compound & space group & system & functional & remark & result \\
\hline
cubic BAs & #216 & interstitial aluminum, in the lowest-energy configuration along its migration path & DFT (PBEsol) & not checked against measurements & diagonal component of the isotropic elastic dipole tensor, P11 = P22 = P33 (charge state +3, EF at VBM, positive for lattice expansion) 15.0 eV \\
cubic GaAs & - & interstitial cobalt, lowest-energy configuration for each charge state & r2SCAN meta-GGA & - & diagonal component of the isotropic elastic dipole tensor, P11 = P22 = P33 (charge state +1, EF at VBM, positive for lattice expansion) 3.0 eV \\